Calculations on the gas-phase reaction RuCpMe(CO)2 → RuMe(CO)2 + Cp with a collision-limit estimate on ωB97M(2)//PBE0-D3(BJ) (remark: not checked against measurements; far from the other functionals) yield a log10 of an upper bound on the high-pressure rate constant in s⁻¹ at 200 °C of -30.0, a log10 of an upper bound on the high-pressure rate constant in s⁻¹ at 300 °C of -21.0 and a log10 of an upper bound on the high-pressure rate constant in s⁻¹ at 400 °C of -14.8. Calculations on the gas-phase reaction Zr(NEtMe)(OMe)3 → Zr(OMe)3 + NEtMe with a collision-limit estimate on ωB97M(2)//PBE0-D3(BJ) (remark: not checked against measurements) yield a log10 of an upper bound on the high-pressure rate constant in s⁻¹ at 200 °C of -18.8, a log10 of an upper bound on the high-pressure rate constant in s⁻¹ at 300 °C of -11.9 and a log10 of an upper bound on the high-pressure rate constant in s⁻¹ at 400 °C of -7.1. With a collision-limit estimate on r²SCAN-D4//PBE0-D3(BJ), we obtain for the gas-phase reaction ZrCl(NH2)3 → ZrCl(NH2)2 + NH2 (remark: not checked against measurements) a log10 of an upper bound on the high-pressure rate constant in s⁻¹ at 200 °C of -25.6, a log10 of an upper bound on the high-pressure rate constant in s⁻¹ at 300 °C of -18.0 and a log10 of an upper bound on the high-pressure rate constant in s⁻¹ at 400 °C of -12.7. With a collision-limit estimate on ωB97M(2)//PBE0-D3(BJ), we obtain for the gas-phase reaction Si(NH2)4 → Si(NH2)3 + NH2 (remark: not checked against measurements) a log10 of an upper bound on the high-pressure rate constant in s⁻¹ at 200 °C of -33.4, a log10 of an upper bound on the high-pressure rate constant in s⁻¹ at 300 °C of -24.1 and a log10 of an upper bound on the high-pressure rate constant in s⁻¹ at 400 °C of -17.6. With a collision-limit estimate on r²SCAN-D4//PBE0-D3(BJ), we obtain for the gas-phase reaction WCl3(NMe2)3 → WCl3(NMe2)2 + NMe2 (remark: not checked against measurements) a log10 of an upper bound on the high-pressure rate constant in s⁻¹ at 200 °C of -2.1, a log10 of an upper bound on the high-pressure rate constant in s⁻¹ at 300 °C of 1.8 and a log10 of an upper bound on the high-pressure rate constant in s⁻¹ at 400 °C of 4.6. With a collision-limit estimate on PBE0-D3(BJ), we obtain for the gas-phase reaction [Ti(SMe)4]2 → 2 Ti(SMe)4 (remark: not checked against measurements) a log10 of an upper bound on the high-pressure rate constant in s⁻¹ at 200 °C of 6.6, a log10 of an upper bound on the high-pressure rate constant in s⁻¹ at 300 °C of 9.1 and a log10 of an upper bound on the high-pressure rate constant in s⁻¹ at 400 °C of 10.8. Calculations on the gas-phase reaction CuCp(CO) → CuCp + CO with a collision-limit estimate on ωB97M(2)//PBE0-D3(BJ) (remark: not checked against measurements) yield a log10 of an upper bound on the high-pressure rate constant in s⁻¹ at 200 °C of -6.9, a log10 of an upper bound on the high-pressure rate constant in s⁻¹ at 300 °C of -2.5 and a log10 of an upper bound on the high-pressure rate constant in s⁻¹ at 400 °C of 0.5. Calculations on the gas-phase reaction NbH5 → NbH4 + H with a collision-limit estimate on PBE0-D3(BJ) (remark: not checked against measurements) yield a log10 of an upper bound on the high-pressure rate constant in s⁻¹ at 200 °C of -9.1, a log10 of an upper bound on the high-pressure rate constant in s⁻¹ at 300 °C of -4.7 and a log10 of an upper bound on the high-pressure rate constant in s⁻¹ at 400 °C of -1.7. Calculations on the gas-phase reaction Cu(C5Me5) → Cu + C5Me5 with a collision-limit estimate on PBE0-D3(BJ) (remark: not checked against measurements) yield a log10 of an upper bound on the high-pressure rate constant in s⁻¹ at 200 °C of 0.0, a log10 of an upper bound on the high-pressure rate constant in s⁻¹ at 300 °C of 3.1 and a log10 of an upper bound on the high-pressure rate constant in s⁻¹ at 400 °C of 5.2. With a collision-limit estimate on r²SCAN-D4//PBE0-D3(BJ), we obtain for the gas-phase reaction Mg(OSiMe3)2 → Mg(OSiMe3) + OSiMe3 (remark: not checked against measurements) a log10 of an upper bound on the high-pressure rate constant in s⁻¹ at 200 °C of -30.8, a log10 of an upper bound on the high-pressure rate constant in s⁻¹ at 300 °C of -22.1 and a log10 of an upper bound on the high-pressure rate constant in s⁻¹ at 400 °C of -15.9. Calculations on the gas-phase reaction Cu(iPrCp) → Cu + iPrCp with a collision-limit estimate on ωB97M(2)//PBE0-D3(BJ) (remark: not checked against measurements) yield a log10 of an upper bound on the high-pressure rate constant in s⁻¹ at 200 °C of -9.7, a log10 of an upper bound on the high-pressure rate constant in s⁻¹ at 300 °C of -5.0 and a log10 of an upper bound on the high-pressure rate constant in s⁻¹ at 400 °C of -1.8. With a collision-limit estimate on CCSD(T)//PBE0-D3(BJ), we obtain for the gas-phase reaction BHMe2 → BMe2 + H (remark: not checked against measurements) a log10 of an upper bound on the high-pressure rate constant in s⁻¹ at 200 °C of -31.1, a log10 of an upper bound on the high-pressure rate constant in s⁻¹ at 300 °C of -22.7 and a log10 of an upper bound on the high-pressure rate constant in s⁻¹ at 400 °C of -16.8. With a collision-limit estimate on ωB97M-V//PBE0-D3(BJ), we obtain for the gas-phase reaction MgClBr → MgCl + Br (remark: not checked against measurements) a log10 of an upper bound on the high-pressure rate constant in s⁻¹ at 200 °C of -27.7, a log10 of an upper bound on the high-pressure rate constant in s⁻¹ at 300 °C of -20.0 and a log10 of an upper bound on the high-pressure rate constant in s⁻¹ at 400 °C of -14.6. Calculations on the gas-phase reaction Mo(EtCp)2H2 → Mo(EtCp)H2 + EtCp with a collision-limit estimate on ωB97M-V//PBE0-D3(BJ) (remark: not checked against measurements; unsure, as CCSD(T) disagrees; a ground state's spin is unsure) yield a log10 of an upper bound on the high-pressure rate constant in s⁻¹ at 200 °C of -29.3, a log10 of an upper bound on the high-pressure rate constant in s⁻¹ at 300 °C of -20.0 and a log10 of an upper bound on the high-pressure rate constant in s⁻¹ at 400 °C of -13.5. Calculations on the gas-phase reaction [ZnClI]2 → 2 ZnClI with a collision-limit estimate on PBE0-D3(BJ) (remark: not checked against measurements) yield a log10 of an upper bound on the high-pressure rate constant in s⁻¹ at 200 °C of 7.2, a log10 of an upper bound on the high-pressure rate constant in s⁻¹ at 300 °C of 8.9 and a log10 of an upper bound on the high-pressure rate constant in s⁻¹ at 400 °C of 10.2. With a collision-limit estimate on ωB97M-V//PBE0-D3(BJ), we obtain for the gas-phase reaction Cu(acac)(N2) → Cu(acac) + N2 (acac: acetylacetonato) (remark: not checked against measurements) a log10 of an upper bound on the high-pressure rate constant in s⁻¹ at 200 °C of 10.4, a log10 of an upper bound on the high-pressure rate constant in s⁻¹ at 300 °C of 11.5 and a log10 of an upper bound on the high-pressure rate constant in s⁻¹ at 400 °C of 12.3. Calculations on the gas-phase reaction VPhCl3 → VCl3 + Ph with a collision-limit estimate on ωB97M-V//PBE0-D3(BJ) (remark: not checked against measurements; unsure, as CCSD(T) disagrees) yield a log10 of an upper bound on the high-pressure rate constant in s⁻¹ at 200 °C of -3.3, a log10 of an upper bound on the high-pressure rate constant in s⁻¹ at 300 °C of 0.6 and a log10 of an upper bound on the high-pressure rate constant in s⁻¹ at 400 °C of 3.3. With a collision-limit estimate on ωB97M(2)//PBE0-D3(BJ), we obtain for the gas-phase reaction NbPhF4 → NbF4 + Ph (remark: not checked against measurements) a log10 of an upper bound on the high-pressure rate constant in s⁻¹ at 200 °C of -11.5, a log10 of an upper bound on the high-pressure rate constant in s⁻¹ at 300 °C of -6.1 and a log10 of an upper bound on the high-pressure rate constant in s⁻¹ at 400 °C of -2.3. Calculations on the gas-phase reaction InMe2(OH) → InMe2 + OH with a collision-limit estimate on ωB97M-V//PBE0-D3(BJ) (remark: not checked against measurements) yield a log10 of an upper bound on the high-pressure rate constant in s⁻¹ at 200 °C of -25.3, a log10 of an upper bound on the high-pressure rate constant in s⁻¹ at 300 °C of -17.8 and a log10 of an upper bound on the high-pressure rate constant in s⁻¹ at 400 °C of -12.5. With a collision-limit estimate on PBE0-D3(BJ), we obtain for the gas-phase reaction Ti(OMe)3(OEt) → Ti(OMe)2(OEt) + OMe (remark: not checked against measurements) a log10 of an upper bound on the high-pressure rate constant in s⁻¹ at 200 °C of -21.1, a log10 of an upper bound on the high-pressure rate constant in s⁻¹ at 300 °C of -13.9 and a log10 of an upper bound on the high-pressure rate constant in s⁻¹ at 400 °C of -8.8. With a collision-limit estimate on ωB97M-V//PBE0-D3(BJ), we obtain for the gas-phase reaction HfI4 → HfI3 + I (remark: not checked against measurements) a log10 of an upper bound on the high-pressure rate constant in s⁻¹ at 200 °C of -19.6, a log10 of an upper bound on the high-pressure rate constant in s⁻¹ at 300 °C of -13.1 and a log10 of an upper bound on the high-pressure rate constant in s⁻¹ at 400 °C of -8.5. With a collision-limit estimate on PBE0-D3(BJ), we obtain for the gas-phase reaction LaCl2(SMe) → LaCl2 + SMe (remark: not checked against measurements) a log10 of an upper bound on the high-pressure rate constant in s⁻¹ at 200 °C of -21.9, a log10 of an upper bound on the high-pressure rate constant in s⁻¹ at 300 °C of -14.9 and a log10 of an upper bound on the high-pressure rate constant in s⁻¹ at 400 °C of -10.0. Calculations on the gas-phase reaction BCl2(OtBu) → BCl2 + OtBu with a collision-limit estimate on r²SCAN-D4//PBE0-D3(BJ) (remark: not checked against measurements) yield a log10 of an upper bound on the high-pressure rate constant in s⁻¹ at 200 °C of -38.6, a log10 of an upper bound on the high-pressure rate constant in s⁻¹ at 300 °C of -28.4 and a log10 of an upper bound on the high-pressure rate constant in s⁻¹ at 400 °C of -21.2. Calculations on the gas-phase reaction Mo(EtCp)(CO)2(NO) → Mo(EtCp)(CO)(NO) + CO with a collision-limit estimate on ωB97M(2)//PBE0-D3(BJ) (remark: not checked against measurements) yield a log10 of an upper bound on the high-pressure rate constant in s⁻¹ at 200 °C of -5.1, a log10 of an upper bound on the high-pressure rate constant in s⁻¹ at 300 °C of -1.0 and a log10 of an upper bound on the high-pressure rate constant in s⁻¹ at 400 °C of 1.8. With a collision-limit estimate on r²SCAN-D4//PBE0-D3(BJ), we obtain for the gas-phase reaction MoFCl4 → MoFCl3 + Cl (remark: not checked against measurements) a log10 of an upper bound on the high-pressure rate constant in s⁻¹ at 200 °C of -8.4, a log10 of an upper bound on the high-pressure rate constant in s⁻¹ at 300 °C of -4.0 and a log10 of an upper bound on the high-pressure rate constant in s⁻¹ at 400 °C of -0.9. Calculations on the gas-phase reaction HfF2 → HfF + F with a collision-limit estimate on ωB97M-V//PBE0-D3(BJ) (remark: not checked against measurements; spin-orbit coupling is treated only roughly) yield a log10 of an upper bound on the high-pressure rate constant in s⁻¹ at 200 °C of -55.7, a log10 of an upper bound on the high-pressure rate constant in s⁻¹ at 300 °C of -43.2 and a log10 of an upper bound on the high-pressure rate constant in s⁻¹ at 400 °C of -34.4. With a collision-limit estimate on ωB97M(2)//PBE0-D3(BJ), we obtain for the gas-phase reaction Sn(SiCl3)Cl3 → SnCl3 + SiCl3 (remark: not checked against measurements) a log10 of an upper bound on the high-pressure rate constant in s⁻¹ at 200 °C of -9.2, a log10 of an upper bound on the high-pressure rate constant in s⁻¹ at 300 °C of -4.2 and a log10 of an upper bound on the high-pressure rate constant in s⁻¹ at 400 °C of -0.6. With a collision-limit estimate on ωB97M-V//PBE0-D3(BJ), we obtain for the gas-phase reaction SnH3Ph → SnH3 + Ph (remark: not checked against measurements) a log10 of an upper bound on the high-pressure rate constant in s⁻¹ at 200 °C of -18.1, a log10 of an upper bound on the high-pressure rate constant in s⁻¹ at 300 °C of -11.9 and a log10 of an upper bound on the high-pressure rate constant in s⁻¹ at 400 °C of -7.5. Calculations on the gas-phase reaction AlH2Et → AlHEt + H with a collision-limit estimate on ωB97M-V//PBE0-D3(BJ) (remark: not checked against measurements) yield a log10 of an upper bound on the high-pressure rate constant in s⁻¹ at 200 °C of -23.2, a log10 of an upper bound on the high-pressure rate constant in s⁻¹ at 300 °C of -16.2 and a log10 of an upper bound on the high-pressure rate constant in s⁻¹ at 400 °C of -11.3. Calculations on the gas-phase reaction LaCl2(NiPr2) → LaCl2 + NiPr2 with a collision-limit estimate on PBE0-D3(BJ) (remark: not checked against measurements) yield a log10 of an upper bound on the high-pressure rate constant in s⁻¹ at 200 °C of -20.3, a log10 of an upper bound on the high-pressure rate constant in s⁻¹ at 300 °C of -13.3 and a log10 of an upper bound on the high-pressure rate constant in s⁻¹ at 400 °C of -8.4. With a collision-limit estimate on PBE0-D3(BJ), we obtain for the gas-phase reaction [Ti(OiPr)4]2 → 2 Ti(OiPr)4 (remark: not checked against measurements; at the collision or kT/h limit) a log10 of an upper bound on the high-pressure rate constant in s⁻¹ at 200 °C of 13.0. With a collision-limit estimate on PBE0-D3(BJ), we obtain for the gas-phase reaction [HfCl4]2 → 2 HfCl4 (remark: not checked against measurements; at the collision or kT/h limit) a log10 of an upper bound on the high-pressure rate constant in s⁻¹ at 200 °C of 13.0.